Calculations on a free-standing (111) film of 5 cation layers cut from cubic (Fm-3m) HfO2 (at -3% biaxial strain, bare, held to its symmetry) with r2SCAN on r2SCAN+rVV10 geometries (remark: not checked against measurements) yield an energy of the bulk counterpart under the same strain above the strain-free bulk P21/c phase of 306.0 meV per cation.
With r2SCAN+rVV10, we obtain for the reaction Zn (adatom) + In (top layer) → Zn (top layer) + In (adatom) (an adatom's exchange into the top layer) on clean InP(110) (1.47 nm² cell) (remark: not checked against measurements) a barrier height of 1.09 eV and an E_a,rev of 1.48 eV.
Calculations on H interstitial in low-density amorphous InGaZnO₄ (4.75 g/cm³) (N = 168 atoms, sample 6) with HSE06 (relaxed in HSE06) (remark: a learned potential made the glass; not checked against measurements; the RPA puts such levels lower in energy) yield an E_c − E(+1/-1) between the ground-state sites of the two charge states (q = -1: hydride only) of -0.48 eV and a (+1/-1) charge transition level below the conduction band minimum, between the most stable site of each charge state of -0.11 eV.
With rev-vdW-DF2, we obtain for an ordered monolayer of the thiol C11H24OS (R-SH → RS* + ½ H2, R = 11-hydroxyundecyl) on clean Co(0001) (5.44 molecules/nm², 2 per cell) (remark: this kind of calculation missed its lab check) a coating thickness t (highest atom of the surface before coating to highest atom of the monolayer, H ignored) of 15.7 Å.
With r2SCAN meta-GGA, we obtain for a Si_3≡Si• defect near the interface of the HfO₂/SiO₂/Si(001) stack (0.4 Å into the Si from interface 1, the upper (001) face of Si against SiO2, total charge +1, reaction: Si-H + H in a bond of the channel → bare Si + H2) (remark: one path at one site in one model; the same calculation in HSE06 missed its lab check) a forward barrier height of 0.86 eV, an E_a,rev of 0.54 eV and an energy of the final state relative to the initial state of 0.32 eV.
Calculations on a free-standing [110] nanowire (d = 0.86 nm) of RhSi (P2₁3) (30-atom Rh₁₅Si₁₅ repeat unit, axial transport at 300 K) with PBEsol on rescaled r2SCAN geometries (remark: not checked against measurements; functionals differ widely on its moments; the k-mesh may miscount a channel) yield a ballistic conductance for a Fermi level shift of -0.2 eV of 1.52 G₀, a ballistic conductance for a Fermi level shift of -0.1 eV of 0.846 G₀, a ballistic conductance for a Fermi level shift of +0.1 eV of 0.884 G₀ and a ballistic conductance for a Fermi level shift of +0.2 eV of 1.46 G₀.
Calculations on the gas-phase reaction Ru(cyclo[CHCHCHCHN])(EtCp) + C6H5OH → Ru(OC6H5)(EtCp) + cyclo[CHCHCHCHNH] (second reactant: a molecular model of a phenolic hydroxyl; surface modeled: an oxidised carbon mask, or a resist) with transition-state theory with Eckart tunneling on r2SCAN-D4//ωB97X-D3(BJ) (remark: not checked against measurements) yield a decadic logarithm of the reaction rate constant in cm³ per molecule per second at 100 °C in the high-pressure limit of -25.7, a decadic logarithm of the reaction rate constant in cm³ per molecule per second at 200 °C in the high-pressure limit of -23.6, a decadic logarithm of the reaction rate constant in cm³ per molecule per second at 300 °C in the high-pressure limit of -22.2 and a decadic logarithm of the reaction rate constant in cm³ per molecule per second at 400 °C in the high-pressure limit of -21.3.
With HSE06-D3(BJ)//r2SCAN+rVV10, we obtain for the reaction BuSH → SBu* + H* (by S-H scission, opening one of the surface's Si-O bonds; BuSH = butanethiol) on OCH₃-functionalized α-cristobalite SiO₂(101) (4.9 groups nm⁻²) (1.63 nm² supercell) (remark: not checked against measurements) an energy of the adsorbed products relative to the separated reactants, with surface annealing of 1.04 eV.
Calculations on the reaction O-H* + Hf(NO3)4 → O-Hf(NO3)3* + HNO3 on β-Si3N4(0001) with 6.0 OH and 6.0 NH per nm² (1.50 nm² cell) with HSE06-D3(BJ)//r2SCAN+rVV10 (remark: r2SCAN+rVV10 missed its lab check on barriers; includes a surface proton's move; the slab has a lower form) yield a transition-state energy relative to the adsorbed state of 1.08 eV.
With harmonic transition-state theory on r2SCAN+rVV10//rev-vdW-DF2, we obtain for the formation of cyclo[CCHCHCHCHCH]* and OH* from C₆H₆* and O* on the (111) surface of molybdenum (remark: the same calculation in rev-vdW-DF2 missed its lab check on barriers) a 200 °C forward rate constant per site at unit coverages, log10(k/s⁻¹) of 0.2, a 300 °C forward rate constant per site at unit coverages, log10(k/s⁻¹) of 2.4, a 400 °C forward rate constant per site at unit coverages, log10(k/s⁻¹) of 3.9 and a log10 of the reverse reaction rate per site in s⁻¹ at unit coverages and 300 °C of 7.3.
Calculations on antipolar orthorhombic (Pbca) ZrO2 with Y on 6.25% of the cation sites, Ga on 6.25% of the cation sites and compensating vacancies on 3.12% of the O sites (stress-free, one quasi-random Zr28Y2Ga2O62 cell) with DFT-LDA (remark: not checked against measurements) yield a smallest pseudocubic lattice constant of 5.019 Å, an intermediate edge length of the pseudocubic cell of 5.059 Å and a pseudocubic long-axis length of 5.156 Å.
With HSE06-D3//r2SCAN+rVV10, we obtain for SiMe3(NHSiMe3) adsorbed on bare α-Al2O3(0001) (coverage 0.73 per nm², intact) (remark: not checked against measurements) an electronic adsorption energy ΔE_ads, exothermic negative of -2.22 eV.